LAK on r2SCAN geometries run on low-density amorphous InGaZnO₄ (4.75 g/cm³), In atom (neighbours O at 2.05, 2.07, 2.10, 2.18 and 2.28 Å; nearest metal Zn at 3.00 Å; 3.04 Å from the defect) at interstitial H (charge 0; as H on metal; nearest metals Zn at 1.7 Å, In at 2.6 Å, In at 2.8 Å, In at 3.0 Å and Ga at 3.2 Å) (remark: a learned potential made the glass; the structure isn't a minimum in HSE06; this form is never the stable one in HSE06) finished: integrated s spin density within the atom's PAW sphere = -0.001 electrons, spin-up minus spin-down p occupancy of the atom's PAW sphere = -0.002 electrons, nd↑ − nd↓ in the atom's PAW sphere = 0.000 electrons